Calculated properties

| formula | symmetry | case | functional | remark | result |
|---|---|---|---|---|---|
| triclinic Au₂C₃SeS₂ | P1̄, #2 | - | PET-OMAD-S (machine-learned potential) | - | compression modulus 23 GPa |
| Ti5Nb3CN7 | Cm | - | hybrid DFT (HSE06) | - | D(E) averaged from about 0.4 eV below to about 0.4 eV above EF 0.307 states/eV per atom |
| tetragonal ordered Hf₂.₅Zr₀.₅VN₄ | P4mm, #99 | - | PET-OMat-S (machine-learned potential) | - | ΔHf -1.58 eV per atom |
| monoclinic ordered Zr₀.₅Ti₀.₅Si₀.₅Ge₀.₅ | Pm, #6 | (010)-oriented surface, 9.2 Å film | vdW-DF3-opt2 | - | D(E) averaged from about 0.2 eV below to about 0.2 eV above EF 0.409 states/eV per atom |
| monoclinic Mg₁₃Co | C2/m, #12 | neutral V_Mg defect (site 1 of 5), 28-atom cell, Mg-rich | hybrid DFT (HSE06) | doubtful: it includes the strain energy of another functional's geometry | ΔEf 0.62 eV |
| tetragonal VCr₇ | I4/mmm, #139 | (100)-oriented surface, 4.0 Å film | vdW-DF2 | - | D(E) averaged from about 0.2 eV below to about 0.2 eV above EF 1.367 states/eV per atom |
| tetragonal Mg₂CdN₂ | I4/mmm, #139 | (110)-oriented surface, 4.4 Å film | hybrid DFT (HSE06) | - | valence band maximum below the vacuum level 4.73 eV |
| rhombohedral Ca₂Ir₃O₈ | R3̄m, #166 | - | DFT (r2SCAN) | - | D(E) averaged from about 0.4 eV below to about 0.4 eV above EF 0.543 states/eV per atom |
| Cu2MoCl6 | R3 | sheet, 2 layers | rVV10 | - | cleavage energy 0.34 J/m² |
| tetragonal RuAl₂ | I4/mmm, #139 | Pb_Ru defect, 4.17% Pb | hybrid DFT (HSE06) | - | maximum spin magnetic moment on a single atom 0.196 Bohr magnetons |
| MnPtSe2S2 | P2/m | - | hybrid DFT (HSE06) | not the ground state | maximum spin magnetic moment on a single atom 3.639 Bohr magnetons |
| monoclinic PtAuMgAg | P2/m, #10 | - | DFT (r2SCAN) | - | crystal density 13.07 g/cm^3; mean distance to the closest neighbouring atom 2.779 Å; Ag–neighbour distance averaged over the 12 closest atoms 2.869 Å; Mg–neighbour distance averaged over the 12 closest atoms 2.869 Å |